Computed values

elementary step Al(CH3)2Cl* → Al(CH3)Cl* + CH3* over the Al/Rh termination of RhAl(110) after deposition of 15.8 Al atoms per nm², lateral cell area: 1.01 nm²
functional: harmonic transition-state theory on RPBE//rev-vdW-DF2
remark: the surface itself rearranges; may be too fast, as any rise to the separated fragments isn't counted
log10 k_f(200 °C) in s⁻¹: 12.5
log10 k_f(300 °C) in s⁻¹: 12.5
log10 k_f(400 °C) in s⁻¹: 12.6
log10 of the fraction of gas-phase collisions with the surface that lead to reaction at 300 °C: -1.3

amorphous SiOₓ with x = 1.5 (modelled as Si44O66), reaction Si-O + HCl → Si-Cl + H-O of one molecule with one Si-O bond, at one 1.66 Å bond picked for a low transition state, with the attacked Si bonded to 2 O and 2 Si, and the leaving O to 2 Si at an angle of 145° to the bond
functional: PBE0-D3(BJ) on r²SCAN+rVV10 geometries
remark: barely checked against measurements; the glass is a bond-switching model; probably about 0.2 eV too low, to judge by coupled cluster on molecules
transition-state energy relative to the gas-phase molecule and pristine glass: 0.23 eV
E_TS − E(lowest state of the molecule beside the bond): 0.62 eV

α-Al2O3, Cl_O-Ga_Al complex, charge 0, spin 1/2, about C1 symmetry, nucleus: Cl with 3 Al at 2.13 to 2.23 Å and 1 Ga at 2.43 Å, part of the defect, 2.43 Å from the atom with the most spin
functional: HSE06
remark: this charge is never the stable one; the isotropic part lacks core polarization; in a test radical the isotropic part was over 25% off the all-electron value
³⁵Cl A-tensor eigenvalue with the smallest absolute value: 30.2 MHz
intermediate-magnitude principal value of the ³⁵Cl hyperfine tensor: 30.6 MHz
³⁵Cl HFC tensor principal component (largest in magnitude): 44.9 MHz

individual Co adatom at the Zr(0001) B-step with triangular microfacets
functional: transition-state theory on PBEsol
remark: the same calculation in r2SCAN+rVV10 missed its lab check on barriers; functionals disagree on its spin; only a scale, as the barrier is under 3 kT
Γ_edge per path for hops along the step foot at 25 °C: 8.2e+11 s⁻¹
Γ_edge per path for hops along the step foot at 100 °C: 1e+12 s⁻¹
Γ_edge per path for hops along the step foot at 250 °C: 1.3e+12 s⁻¹
Γ_edge per path for hops along the step foot at 400 °C: 1.5e+12 s⁻¹